Simulation summary

Task: estimate the hybrid DFT (HSE06) result for a carbon atom occupying a lanthanum lattice site in hexagonal La2O3 (spin-polarized, total moment 2 μB at charge state -3 and 1 μB at charge state -4) (remark: the same atoms are lower as another defect; such values missed their lab check).
Answer: E(q = -3, R_eq of q = -4) − E(q = -3, R_eq of q = -3) 1.04 eV, Huang–Rhys factor S for relaxation in charge state -3 from the geometry of charge state -4 37, effective phonon energy ħΩ in charge state -3, along the -3/-4 configuration coordinate 23 meV, E(q = -4, R_eq of q = -3) − E(q = -4, R_eq of q = -4) 1.02 eV, Huang–Rhys factor S for relaxation in charge state -4 from the geometry of charge state -3 34 and effective phonon energy ħΩ in charge state -4, along the -3/-4 configuration coordinate 25 meV

Task: estimate the DFT (r2SCAN) result for fluorine in an interstitial position complexed with hydrogen in an interstitial position in wurtzite GaN (μ_tot(q = +1) = 1 μB, μ_tot(q = 0) = 0 μB, q = 0 in a metastable atomic configuration) (remark: the same atoms are lower as another defect; one charge would lose its carrier to a band; from an extrapolated curve; such values missed their lab check).
Answer: E(q = +1, R_eq of q = 0) − E(q = +1, R_eq of q = +1) 1.30 eV and Huang–Rhys factor S for relaxation in charge state +1 from the geometry of charge state 0 34

Q: What does DFT (r2SCAN) give for an indium atom occupying a hafnium lattice site complexed with hydrogen in an interstitial position in baddeleyite-type HfO2 (spin-polarized, total moment 0 μB at charge state 0 and 1 μB at charge state -1) (remark: one charge is never the lowest (negative U); one charge would lose its carrier to a band; such values missed their lab check)?
A: The E(q = 0, R_eq of q = -1) − E(q = 0, R_eq of q = 0) is 0.82 eV, the Huang–Rhys factor S for relaxation in charge state 0 from the geometry of charge state -1 is 20, the effective phonon energy ħΩ in charge state 0, along the 0/-1 configuration coordinate is 33 meV and the effective phonon energy ħΩ in charge state -1, along the 0/-1 configuration coordinate is 23 meV.

Q: What does hybrid DFT (HSE06) give for B on C's site next to Mg on Si's site in 4H-SiC in P63mc (on the hexagonal site of Si and the quasi-cubic site of C, net spin 1 μB at charge 0 and 0 μB at charge -1) (remark: one charge is never the lowest (negative U); such values missed their lab check)?
A: The E(q = 0, R_eq of q = -1) − E(q = 0, R_eq of q = 0) is 0.28 eV, the Huang–Rhys factor S for relaxation in charge state 0 from the geometry of charge state -1 is 4.3, the effective phonon energy ħΩ in charge state 0, along the 0/-1 configuration coordinate is 55 meV, the E(q = -1, R_eq of q = 0) − E(q = -1, R_eq of q = -1) is 0.36 eV, the Huang–Rhys factor S for relaxation in charge state -1 from the geometry of charge state 0 is 5.0 and the effective phonon energy ħΩ in charge state -1, along the 0/-1 configuration coordinate is 63 meV.

Q: What does DD-r²SCAN give for a nitrogen atom occupying an oxygen lattice site in rhombohedral LaAlO3 in No. 167 (μ_tot(q = +2) = 1 μB, μ_tot(q = +1) = 2 μB, q = +1 in a metastable atomic configuration) (remark: one charge is never the lowest (negative U); such values missed their lab check)?
A: The E(q = +2, R_eq of q = +1) − E(q = +2, R_eq of q = +2) is 1.57 eV, the Huang–Rhys factor S for relaxation in charge state +2 from the geometry of charge state +1 is 60, the effective phonon energy ħΩ in charge state +2, along the +2/+1 configuration coordinate is 22 meV, the effective phonon energy ħΩ in charge state +1, along the +2/+1 configuration coordinate is 22 meV and the luminescence band width at 0 K for capture of a hole by the defect with charge +1 is 0.52 eV.

Task: estimate the hybrid DFT (HSE06) result for a technetium atom occupying a silicon lattice site in β-Si3N4 (μ_tot(q = -3) = 0 μB, μ_tot(q = -4) = 1 μB, q = -4 in a metastable atomic configuration) (remark: one charge is never the lowest (negative U); an unsure charge correction; such values missed their lab check).
Answer: E(q = -3, R_eq of q = -4) − E(q = -3, R_eq of q = -3) 1.22 eV, Huang–Rhys factor S for relaxation in charge state -3 from the geometry of charge state -4 29, effective phonon energy ħΩ in charge state -3, along the -3/-4 configuration coordinate 37 meV, E(q = -4, R_eq of q = -3) − E(q = -4, R_eq of q = -4) 0.96 eV, Huang–Rhys factor S for relaxation in charge state -4 from the geometry of charge state -3 24 and effective phonon energy ħΩ in charge state -4, along the -3/-4 configuration coordinate 34 meV

Task: estimate the HISS result for Sn on Si's site next to interstitial N in diamond cubic Si in Fd-3m (net spin 0 μB at charge +1 and 1 μB at charge 0) (remark: such values missed their lab check).
Answer: E(q = +1, R_eq of q = 0) − E(q = +1, R_eq of q = +1) 0.13 eV, Huang–Rhys factor S for relaxation in charge state +1 from the geometry of charge state 0 6.1, effective phonon energy ħΩ in charge state +1, along the +1/0 configuration coordinate 21 meV, E(q = 0, R_eq of q = +1) − E(q = 0, R_eq of q = 0) 0.13 eV, Huang–Rhys factor S for relaxation in charge state 0 from the geometry of charge state +1 6.1 and effective phonon energy ħΩ in charge state 0, along the +1/0 configuration coordinate 21 meV

Task: estimate the hybrid DFT (HSE06) result for a copper atom occupying a zirconium lattice site in monoclinic ZrO2 in No. 14 (spin-polarized, total moment 3 μB at charge state +2 and 2 μB at charge state +1) (remark: the same atoms are lower as another defect; the spin is unsure; from an extrapolated curve; such values missed their lab check).
Answer: E(q = +2, R_eq of q = +1) − E(q = +2, R_eq of q = +2) 1.01 eV and Huang–Rhys factor S for relaxation in charge state +2 from the geometry of charge state +1 26